Computed values

According to PBEsol, the band of the O-C stretch of CH3 bonded to O (3 modes per cell) at the reacting site after the step N-H* + Hf(OMe)4 → N-Hf(OMe)3* + MeOH on β-Si₃N₄(0001) surface terminated with 6.0 NH₂ and 6.0 NH per nm² (1.5 nm² surface cell) (remark: the product may have lower forms) has a ⟨d⟩ of the stretching bonds of 1.393 Å.

According to rev-vdW-DF2, the band of the O-H stretch of hydrogen-bonded OH bonded to two Al and Hf (the lower in wavenumber of 2 such; one mode per cell) at the reacting site after the step O-HfCl3* + H2O → O-HfCl2(OH)* + HCl (earlier: HfCl4 binds at O-H and loses Cl as HCl) on hydroxylated alpha-Al₂O₃ (0001) carrying 15.3 × 10¹⁴ bridging OH/cm² (1.4 nm² surface cell) (remark: the product may have lower forms) has a ⟨d⟩ of the stretching bonds of 1.000 Å.

According to PBEsol, the band of the symmetric N-H stretch of weakly hydrogen-bonded NH2 bonded to Al (4 modes per cell) at the reacting site after the step N-H* + MoO2Cl2 → N-MoO2Cl* + HCl on AlN(10-10), with one NH2 on each top Al and one H on each top N (0.9 nm² cell) (remark: the product may have lower forms) has a ⟨d⟩ of the stretching bonds of 1.029 Å.

According to PBEsol, the band of the Hf-O stretch of OH bonded to Hf (one mode per cell) at the reacting site before the step O-H* + WF6 → O-WF5* + HF on hydroxylated monoclinic HfO2(-111), with 2.3 terminal OH and 2.3 bridging OH per nm² (1.3 nm² cell) has a ⟨d⟩ of the stretching bonds of 2.049 Å.

At the r2SCAN+rVV10 level, the band of the antisymmetric N-H stretch of NH2 bonded to two Ru (one mode per cell) at the reacting site after the step NH3 → NH2* + H* (NH3 dissociates at a bond to H) on clean Ru(0001) (1.0 nm² surface cell) (remark: the product may have lower forms) shows a ⟨d⟩ of the stretching bonds of 1.017 Å and a k_∥ (Cartesian, interatomic, along the bond) of 39.7 eV/Å².

According to r2SCAN+rVV10, the band of the Si-H stretch of SiH bonded to three Si (one mode per cell) at the reacting site before the step H* + Cl* → HCl(g) (at neighbouring atoms of two dimers in one row (Si-H and Ge-Cl)) on otherwise unpassivated Si(001)-2×1 surface (2.4 nm² surface cell) has a ⟨d⟩ of the stretching bonds of 1.489 Å and a k_∥ (Cartesian, interatomic, along the bond) of 16.4 eV/Å².

According to r2SCAN+rVV10, the band of the C-C stretch of CH bonded to two C and Hf (mixed with the bend of CH bonded to two C and Hf; C-C stretch of CH3 bonded to C; the 3rd highest in wavenumber of 3 such; 2 modes per cell) at the reacting site after the step O-H* + Hf(MeCp)2Me(OMe) → O-Hf(MeCp)2(OMe)* + CH4 on α-cristobalite SiO2(101) with 4.9 single silanols per nm² (1.6 nm² cell) (remark: the product may have lower forms) has a ⟨d⟩ of the stretching bonds of 1.417 Å, a k_∥ (Cartesian, interatomic, along the bond) of 28.9 eV/Å² and a proportion of the band due to the named motion of 40 %.

According to rev-vdW-DF2, the band of the Ge-H stretch of GeH bonded to three Ge (one mode per cell) at the reacting site after the step O-H* + Hf(NMe2)4 → O-Hf(NMe2)3* + HNMe2 on Ge(100)-(2×1), with one OH and one H on each dimer, and every OH on the same side of the row (1.3 nm² cell) (remark: the product may have lower forms) has a ⟨d⟩ of the stretching bonds of 1.551 Å.

According to r2SCAN+rVV10, the band of the Ge-H stretch of GeH bonded to Ge and two Si (one mode per cell) at the reacting site before the step Si-H* + HfCl4 → Si-HfCl3* + HCl on Si₀.₅Ge₀.₅(100)-(2×1) at 1 ML H coverage (one H on each dimer atom) (1.2 nm² surface cell) (remark: one random arrangement of the alloy) has a ⟨d⟩ of the stretching bonds of 1.540 Å and a k_∥ (Cartesian, interatomic, along the bond) of 15.1 eV/Å².

At the r2SCAN+rVV10 level, the band of the Si-H stretch of SiH bonded to three C (one mode per cell) at the reacting site before the step SiH2(g) + H* → SiH3* (at a surface Si atom at a step's edge; with very narrow terraces) on H-covered 4H-SiC(000-1) with bilayer steps (2.6 nm² cell) shows a ⟨d⟩ of the stretching bonds of 1.496 Å and a k_∥ (Cartesian, interatomic, along the bond) of 14.9 eV/Å².

At the r2SCAN+rVV10 level, the band of the Hf-O stretch of OH bonded to Hf and In (mixed with the In-O stretch of OH bonded to Hf and In; skeletal bend at In bonded to six O; one mode per cell) at the reacting site after the step O-H* + HfCl4 → O-HfCl3* + HCl on hydroxylated (111) facet of bixbyite-structured In₂O₃ with 3.4 bridged OH groups/nm² (1.8 nm² surface cell) (remark: the product may have lower forms) shows a ⟨d⟩ of the stretching bonds of 2.129 Å, a k_∥ (Cartesian, interatomic, along the bond) of 6.9 eV/Å² and a proportion of the band due to the named motion of 38 %.